## Sr3Cr2O6 (I4/mmm)
r2SCAN+U results
average on-site force constant of Sr: 121 N/m
average on-site force constant of Cr: 346 N/m
average on-site force constant of O: 157 N/m

## Ag2CdGeTe2Se2 (C2)
r2SCAN+rVV10 results
average on-site force constant of Ag: 55 N/m
average on-site force constant of Cd: 70 N/m
average on-site force constant of Ge: 172 N/m
average on-site force constant of Te: 111 N/m
average on-site force constant of Se: 119 N/m